{"formula": "Re2RuPtSi2", "sg": "#31", "case": "neutral H_i, 24-atom cell, chemical potentials of the pure elements", "xc": "PBEsol", "formation energy E_f [eV]": 0.64}
{"formula": "In3Al2P4As", "sg": "#8", "case": "neutral V_In (next to 1 As and 3 P), 30-atom cell, chemical potentials of the pure elements", "xc": "PBE", "remark": "doubtful: it includes the strain energy of another functional's geometry", "formation energy E_f [eV]": 2.89}
{"formula": "InGaP2", "sg": "#8", "case": "neutral V_Ga (site 1 of 3), 36-atom cell, chemical potentials of the pure elements", "xc": "MACE-MPA-0+D3(BJ) (machine-learned potential)", "formation energy E_f [eV]": 2.80}
{"formula": "Ge7C", "sg": "P3m1", "case": "neutral C interstitial, 32-atom cell, C-rich", "xc": "rev-vdW-DF2", "remark": "doubtful: it includes the strain energy of another functional's geometry", "formation energy E_f [eV]": 1.37}
{"formula": "Nb2WMoSe8", "sg": "#25", "case": "neutral V_Nb (site 1 of 2), 24-atom cell, chemical potentials of the pure elements", "xc": "r2SCAN+D3(BJ)", "formation energy E_f [eV]": 5.30}
{"formula": "zinc-blende GaP", "sg": "#216", "case": "neutral Ga_i, P-rich environment, 32 atoms per supercell", "xc": "PET-OMat-S (machine-learned potential)", "formation energy E_f [eV]": 4.13}
{"formula": "AlBNP", "sg": "#156", "case": "neutral V_N, -1% biaxial strain in the (0001) plane of the ordered structure, 36-atom supercell, referenced to the pure elements", "xc": "PBEsol", "remark": "doubtful: it includes the strain energy of another functional's geometry", "formation energy E_f [eV]": 4.72}
{"formula": "hexagonal GaN", "case": "neutral V_Ga, Ga-rich environment, 36 atoms per supercell", "xc": "SevenNet-l3i5+D3(BJ) (machine-learned potential)", "formation energy E_f [eV]": 7.28}
{"formula": "InGaMgO4", "sg": "#160", "case": "neutral Mg_i, 28-atom cell, chemical potentials of the pure elements", "xc": "SevenNet-l3i5+D3(BJ) (machine-learned potential)", "formation energy E_f [eV]": 1.94}
{"formula": "Sn2Ge5Si5", "sg": "#6", "case": "neutral H_i, 24-atom cell, chemical potentials of the pure elements", "xc": "vdW-DF-C09", "remark": "doubtful", "formation energy E_f [eV]": 1.19}
{"formula": "Cs4PBr", "sg": "#166", "case": "neutral V_Br, 24-atom cell, chemical potentials of the pure elements", "xc": "PBE", "formation energy E_f [eV]": 3.84}
{"formula": "SrCu2Sb2", "sg": "#129", "case": "neutral V_Sb (4-fold site), 30-atom cell, chemical potentials of the pure elements", "xc": "PBEsol", "formation energy E_f [eV]": 0.83}
{"formula": "SrRuO3", "sg": "#63", "case": "neutral V_Ru, 30-atom cell, chemical potentials of the pure elements", "xc": "vdW-DF", "remark": "doubtful: it includes the strain energy of another functional's geometry", "formation energy E_f [eV]": 2.60}
{"formula": "TiZrN2", "sg": "#123", "case": "neutral O_i, 32-atom cell, chemical potentials of the pure elements", "xc": "MACE-MPA-0 (machine-learned potential)", "formation energy E_f [eV]": -0.53}
{"formula": "HfTiTa2Si8", "sg": "#6", "case": "neutral V_Ta (site 1 of 2), 24-atom cell, chemical potentials of the pure elements", "xc": "PET-OMat-S (machine-learned potential)", "formation energy E_f [eV]": 1.93}
{"formula": "TiRuO4", "sg": "#113", "case": "neutral O_i, 24-atom cell, chemical potentials of the pure elements", "xc": "SevenNet-0 (machine-learned potential)", "remark": "doubtful", "formation energy E_f [eV]": 1.34}